G0W0@r²SCAN + r²SCAN relaxation energies run on diamond cubic Si, Cl at a substitutional site (Cl(Si)) (remark: a charge may not be stable; not converged with the cell's size; not checked against measurements) finished: transition level ε(+/2+) measured from the VBM = 0.26 eV
HSE06 on r²SCAN geometries run on GaAs (F-43m) with Cd on 3.12% of the Ga sites (6.9×10²⁰ cm⁻³), periodic array of neutral dopants, at the undoped r2SCAN lattice, no spin-orbit coupling (remark: not checked against measurements) finished: EV − EF = 0.217 eV, εc − εF = 1.450 eV
HSE06 on r²SCAN geometries run on low-density amorphous InGaZnO4 (4.75 g/cm³), Zn atom (neighbours O at 1.90, 1.94, 2.03 and 2.04 Å; nearest metal In at 2.87 Å; 4.36 Å from the defect) at an O vacancy holding two H (charge +1; as two H on metals; the missing O was bonded to 2 In and 1 Ga; nearest metals Ga at 1.7 Å, In at 2.0 Å, In at 2.4 Å, Ga at 3.3 Å and Zn at 3.9 Å) (remark: a learned potential made the glass; the structure isn't a minimum in HSE06; this form is never the stable one in HSE06) finished: s-orbital spin population in the atom's PAW sphere = 0.002 electrons, l = 1 projected spin population in the atom's PAW augmentation sphere = 0.004 electrons, d-orbital spin population in the atom's PAW sphere = 0.001 electrons
ωB97M-V//r²SCAN+rVV10 run on OH-terminated α-quartz SiO2(0001) (9.7 geminal silanols/nm²), etch step (*O)2SiF2 + HF(g) → (*O)SiF3 + *OH (HF breaking the Si-O back bond, with a neighbouring group of the surface as the proton's relay), 1.44 nm² cell (remark: not checked against measurements) finished: reactant adsorption energy before reaction (negative means binding) = -0.47 eV, energy of reaction, separated reactants to product = 0.00 eV, reaction energy ΔE = E(product) − E(separated reactants), most favorable site found = -0.37 eV